Simulation summary

We ran PET-MAD scaled to r²SCAN, in a cluster expansion on structures that the potential relaxed and DFT didn't on CuIn2PS2 (I-4m2) (pair: Cu In) (remark: or higher) and found that its onset temperature of the fully disordered phase (DFT-scaled ML-potential cluster expansion) is 4000 K.